Simulation summary

Within r²SCAN, Ni11Fe4S16 (P-3m1) is found to have a density of 5.07 g/cm³, an energy above competing phases of 37 meV/atom, a cohesive energy of 4.25 eV/atom and a states at Fermi level of 0.25 per eV per atom.